Computed values

Ag2Cu3Al8(110) slab (Cmmm, orthorhombic), 20.5 Å film by MACE-MPA-0 (machine-learned potential) -> surface energy σ 0.85 J/m^2
CaPt3Si(100) slab (I4mm, tetragonal), 4.0 Å film by HSE06 -> surface energy σ 1.37 J/m^2
Mg4AlSn(101) slab (P4/mmm, tetragonal), 7.7 Å film by PET-MAD-S 1.6 (machine-learned potential) -> surface energy σ 0.52 J/m^2
AgCuTl2Cl6(100) slab (I4/mmm, tetragonal), 13.7 Å film by optPBE-vdW (remark: doubtful: it includes the strain energy of another functional's geometry) -> surface energy σ 0.33 J/m^2
TaPtZn2(110) slab (P4mm, tetragonal), 4.0 Å film by PET-OMat-S (machine-learned potential) -> surface energy σ 1.58 J/m^2
CuGaGe(110) slab (F-43m, cubic), 4.1 Å film by HSE06 (remark: doubtful: it includes the strain energy of another functional's geometry) -> surface energy σ 0.77 J/m^2
Ti4N3(100) slab (I4/mmm, tetragonal), 10.4 Å film by GGA-PBEsol -> surface energy σ 1.70 J/m^2
CaLaYAg (P4mm), (110) surface, 12.8 Å film by optB88-vdW (remark: doubtful: it includes the strain energy of another functional's geometry) -> surface energy σ 0.82 J/m^2
YB(100) slab (Cmcm, orthorhombic), 5.3 Å film by PET-MAD-S 1.6 (machine-learned potential) -> surface energy σ 1.92 J/m^2
strontium zincate (SrZnO2) (R-3m, rhombohedral), (11-20) slab, 5.7 Å film by rigid-ion Morse (force field) -> surface energy σ 0.39 J/m^2
Ca3STe2(10-10) slab (P6_3/mmc, hexagonal), 3.7 Å film by HSE06 -> surface energy σ 0.64 J/m^2
CoCrAs2(010) slab (Pmn2_1, orthorhombic), 10.7 Å film by r²SCAN (remark: doubtful: it includes the strain energy of another functional's geometry) -> surface energy σ 1.55 J/m^2
NiAuSn3 (P21/c), (001) surface, 8.4 Å film by HISS (remark: doubtful: it includes the strain energy of another functional's geometry) -> surface energy σ 0.52 J/m^2
CaAuAs (P63mc), (11-20) surface, 11.0 Å film by PET-OMAD-S (machine-learned potential) (remark: doubtful) -> surface energy σ 0.73 J/m^2
In5As2Sb3(11-20) slab (R-3m, rhombohedral), 4.1 Å film by r²SCAN (remark: doubtful: it includes the strain energy of another functional's geometry) -> surface energy σ 0.29 J/m^2
Ca4Zn3In(100) slab (I4/mmm, tetragonal), 5.2 Å film by LDA (remark: doubtful: it includes the strain energy of another functional's geometry) -> surface energy σ 0.94 J/m^2
In3Al2P3Sb2(11-20) slab (R3m, rhombohedral), 8.4 Å film by PET-OMat-S+D3(BJ) (machine-learned potential) -> surface energy σ 0.64 J/m^2
Ba2Zn2Al(010) slab (C2/m, monoclinic), 9.9 Å film by r²SCAN -> surface energy σ 0.53 J/m^2
InAl4PAs4(010) slab (Cm, monoclinic), 8.1 Å film by HSE06 -> surface energy σ 0.75 J/m^2
BaSrSbI(11-20) slab (R3m, rhombohedral), 7.3 Å film by GGA-PBEsol -> surface energy σ 0.57 J/m^2
half-Heusler ErAuSn (F-43m), (110) surface, 4.7 Å film by PET-OMat-S (machine-learned potential) -> surface energy σ 1.03 J/m^2
VCr(010) slab (Imma, orthorhombic), 8.1 Å film by GGA-PBEsol -> surface energy σ 3.20 J/m^2
Sc2BiSbO8(010) slab (Cmmm, orthorhombic), 10.4 Å film by SevenNet-l3i5 (machine-learned potential) -> surface energy σ 0.57 J/m^2
YbCd2 (P63/mmc), (10-10) surface, 5.1 Å film by MACE-MPA-0 (machine-learned potential) -> surface energy σ 0.53 J/m^2